According to r2SCAN meta-GGA, P5 S1 Sc6 (#12) has a Sc 3d orbital occupancy per atom of 1.8, an occupied Sc 3d band center relative to the Fermi level of -3.23 eV, a P 3p orbital occupancy per atom of 4.1, an occupied P 3p band center relative to the Fermi level of -3.10 eV, a S 3p orbital occupancy per atom of 4.8 and an occupied S 3p band center relative to the Fermi level of -4.78 eV.
At the r2SCAN+U level, Ag1 Cu1 F8 Tl2 (#2) shows a Tl 6s orbital occupancy per atom of 0.9, an occupied Tl 6s band center relative to the Fermi level of -5.62 eV, a Tl 6p orbital occupancy per atom of 0.5, an occupied Tl 6p band center relative to the Fermi level of -5.57 eV, an Ag 4d orbital occupancy per atom of 9.9 and an occupied Ag 4d band center relative to the Fermi level of -1.57 eV.
At the r2SCAN meta-GGA level, Cu4 Pa1 Pd1 (#216) shows a Pa 6d orbital occupancy per atom of 3.8, an occupied Pa 6d band center relative to the Fermi level of -3.14 eV, a Pa 5f orbital occupancy per atom of 1.6, an occupied Pa 5f band center relative to the Fermi level of -1.73 eV, a Pd 4d orbital occupancy per atom of 9.2 and an occupied Pd 4d band center relative to the Fermi level of -3.24 eV.
At the r2SCAN meta-GGA level, Pd12 Sb1 Sn3 (#123) shows a Sb 5s orbital occupancy per atom of 1.6, an occupied Sb 5s band center relative to the Fermi level of -10.15 eV, a Sb 5p orbital occupancy per atom of 3.0 and an occupied Sb 5p band center relative to the Fermi level of -5.15 eV.
At the r2SCAN+rVV10 level, Hg2Sb3I (C2/c) shows a Hg 5d orbital occupancy per atom of 9.9, a Hg 5d-band center vs. VBM (occupied states) of -6.68 eV, a Sb 5s orbital occupancy per atom of 1.8, a Sb 5s-band center vs. VBM (occupied states) of -8.92 eV, a Sb 5p orbital occupancy per atom of 3.4 and an I 5p orbital occupancy per atom of 5.6.
At the r2SCAN meta-GGA level, C1 Hf3 Te1 (#63) shows a Te 5p orbital occupancy per atom of 4.2 and an occupied Te 5p band center relative to the Fermi level of -5.42 eV.
At the r2SCAN meta-GGA level, Ti5NbPd4 (P4/mmm) shows a Ti 3d orbital occupancy per atom of 2.8, an occupied Ti 3d band center relative to the Fermi level of -1.81 eV, a Nb 4d orbital occupancy per atom of 4.5, an occupied Nb 4d band center relative to the Fermi level of -1.44 eV, a Pd 4d orbital occupancy per atom of 9.2 and an occupied Pd 4d band center relative to the Fermi level of -4.00 eV.
At the r2SCAN meta-GGA level, Pb2 Rh3 Se2 (#166) shows a Se 4p orbital occupancy per atom of 4.3 and an occupied Se 4p band center relative to the Fermi level of -4.10 eV.
At the r2SCAN+rVV10 level, Br3 N1 Pr1 Sm1 (#12) shows a Pr 5d orbital occupancy per atom of 1.6, a Pr 5d-band center vs. VBM (occupied states) of -2.30 eV, a Sm 5d orbital occupancy per atom of 1.7, a Sm 5d-band center vs. VBM (occupied states) of -2.33 eV, a N 2p orbital occupancy per atom of 4.0 and a N 2p-band center vs. VBM (occupied states) of -0.97 eV.
At the r2SCAN meta-GGA level, Li4 O6 Sb1 Sc1 (#5) shows a Sc 3d orbital occupancy per atom of 1.2, a Sc 3d-band center vs. VBM (occupied states) of -2.25 eV, a Sb 5s orbital occupancy per atom of 0.7, a Sb 5s-band center vs. VBM (occupied states) of -7.03 eV, a Sb 5p orbital occupancy per atom of 1.1 and a Sb 5p-band center vs. VBM (occupied states) of -3.98 eV.
At the r2SCAN meta-GGA level, ordered Sc₃Ga₀.₅Al₁.₅ (#11) shows a Sc 3d orbital occupancy per atom of 1.9, an occupied Sc 3d band center relative to the Fermi level of -1.41 eV, a Ga 4s orbital occupancy per atom of 1.3, an occupied Ga 4s band center relative to the Fermi level of -6.60 eV, a Ga 4p orbital occupancy per atom of 2.6 and an occupied Ga 4p band center relative to the Fermi level of -2.23 eV.
At the r2SCAN+rVV10 level, CaIn6Bi2 (C2/m) shows an In 5s orbital occupancy per atom of 1.3, an occupied In 5s band center relative to the Fermi level of -5.05 eV, an In 5p orbital occupancy per atom of 1.9, a Bi 6s orbital occupancy per atom of 1.8, an occupied Bi 6s band center relative to the Fermi level of -10.78 eV and a Bi 6p orbital occupancy per atom of 3.4.
According to r2SCAN meta-GGA, Ba3 Eu2 Mo1 O9 (#12) has a Ba 5p orbital occupancy per atom of 5.9, a Ba 5p-band center vs. VBM (occupied states) of -12.37 eV, a Eu 5d orbital occupancy per atom of 1.3, a Eu 5d-band center vs. VBM (occupied states) of -3.16 eV, a Eu 4f orbital occupancy per atom of 6.2 and a Eu 4f-band center vs. VBM (occupied states) of -1.20 eV.
According to r2SCAN+U, Ca1 F5 Mo1 (#14) has a Mo 4d orbital occupancy per atom of 3.8, a Mo 4d-band center vs. VBM (occupied states) of -2.59 eV, a F 2p orbital occupancy per atom of 5.7 and a F 2p-band center vs. VBM (occupied states) of -4.44 eV.
According to r2SCAN+U, Li1 Mn2 O4 (#12) has a Mn 3d orbital occupancy per atom of 4.8, a Mn 3d-band center vs. VBM (occupied states) of -4.58 eV, an O 2p orbital occupancy per atom of 5.0 and an O 2p-band center vs. VBM (occupied states) of -4.02 eV.
At the r2SCAN meta-GGA level, Ba1 O6 Sc4 (#63) shows a Ba 5p orbital occupancy per atom of 5.8, an occupied Ba 5p band center relative to the Fermi level of -14.23 eV, a Sc 3d orbital occupancy per atom of 1.4, an occupied Sc 3d band center relative to the Fermi level of -4.95 eV, an O 2p orbital occupancy per atom of 5.0 and an occupied O 2p band center relative to the Fermi level of -6.25 eV.